Compound & Space group & Method & Largest lasting moment of a d shell in the paramagnet [μB] & Largest instantaneous moment of a d shell [μB] & Mass enhancement of the quasiparticles \\
\hline
Ba2Pt2RhAuB4 & C222 & PBEsol+DMFT & 0.060 & 1.238 & 1.010 \\